DFT results

KBiSe2 [Fdd2] was studied in r2SCAN+rVV10, where its net magnetic moment equals 0.00 μB per atom.